compound	system	functional	remark	quadrupole coupling C_Q of ⁶⁷Zn [MHz]
amorphous InGaZnO4 of low density (5.53 g/cm³)	Zn atom (bonded to 4 O; 3.80 Å from the defect) at interstitial H (charge -1; as a hydroxyl; nearest metals Zn at 2.4 Å, Zn at 2.4 Å, Ga at 2.5 Å, In at 2.9 Å and Ga at 2.9 Å)	LAK on r²SCAN geometries	such values missed their lab check; a learned potential made the glass; metals trap two of the electrons, and in HSE06 such forms are almost never as stable as charge +1; includes a lasting rearrangement of the glass; the sign means little, as η is near 1	-17.9